Task: estimate the PBEsol result for Fe substituting for Co in TiCo2P2 in P-3m1 (25% Fe).
Answer: average DOS within approximately ±0.4 eV of the Fermi level 0.784 states/eV per atom

Q: What does HSE06 give for Sc6PtBi2 in P31m?
A: The average DOS within approximately ±0.4 eV of the Fermi level is 0.845 states/eV per atom.

Q: What does HSE06 give for a neutral titanium vacancy in Ti2TaSn in P4_2/mmc (32-atom cell)?
A: The average DOS within approximately ±0.4 eV of the Fermi level is 0.967 states/eV per atom.

Task: estimate the LAK result for RhCo3Al4 in P4/mmm.
Answer: average DOS within approximately ±0.4 eV of the Fermi level 0.413 states/eV per atom

Q: What does AM05 give for ZnWSe4 in Pnc2?
A: The average DOS within approximately ±0.4 eV of the Fermi level is 0.412 states/eV per atom.

Q: What does HSE06 give for Ta substituting for Nb in L12 NbRu3 in Pm-3m (1 in 8)?
A: The average DOS within approximately ±0.4 eV of the Fermi level is 0.844 states/eV per atom.

Q: What does LDA give for a neutral B interstitial in SrAuZn3 in I4mm (25-atom cell)?
A: The average DOS within approximately ±0.4 eV of the Fermi level is 0.460 states/eV per atom.

Task: estimate the HSE06 result for a neutral In-on-Cr antisite in CrPd6In in P4/mmm (32-atom cell).
Answer: average DOS within approximately ±0.4 eV of the Fermi level 0.547 states/eV per atom, electron spin polarization in an energy window around EF 4.98 %, M_tot per cell 3.023 μ_B and largest atomic spin magnetic moment 3.546 μ_B

Task: estimate the rev-vdW-DF2 result for Ta in P6_3/mmc.
Answer: average DOS within approximately ±0.4 eV of the Fermi level 0.747 states/eV per atom

Q: What does MS-PBEl give for ordered Zr0.75Ti0.25Sb0.5As0.5 in P3m1?
A: The average DOS within approximately ±0.4 eV of the Fermi level is 0.348 states/eV per atom.

Q: What does vdW-DF-cx give for a neutral iridium vacancy in CaIrNi in C2/m (36-atom cell)?
A: The average DOS within approximately ±0.4 eV of the Fermi level is 0.771 states/eV per atom.

Task: estimate the AM05 result for a neutral gold vacancy (next to 8 Au and 6 Mg) in Mg2Au4Sn in C2/m (42-atom cell).
Answer: average DOS within approximately ±0.4 eV of the Fermi level 0.300 states/eV per atom

Q: What does PBEsol give for Cu substituting for Ni in HfTiNi4 in F-43m (1 in 16)?
A: The average DOS within approximately ±0.4 eV of the Fermi level is 1.078 states/eV per atom.

Task: estimate the LDA result for a neutral aluminum vacancy in ScAlGe in P4/nmm (24-atom cell).
Answer: average DOS within approximately ±0.4 eV of the Fermi level 0.546 states/eV per atom

Task: estimate the r2SCAN result for a neutral platinum vacancy (site 1 of 4) in Pt9CuZn2 in P4/mmm (48-atom cell).
Answer: average DOS within approximately ±0.4 eV of the Fermi level 0.740 states/eV per atom

Task: estimate the PBEsol result for HfZr5In6 in Immm.
Answer: average DOS within approximately ±0.4 eV of the Fermi level 0.671 states/eV per atom, Hill-averaged shear modulus GH 54.07 GPa, E_VRH 138.4 GPa, polycrystalline Poisson's ratio ν (Hill average) 0.280, longitudinal sound speed in the polycrystalline material 4.524 km/s and transverse acoustic velocity vT in polycrystalline form 2.500 km/s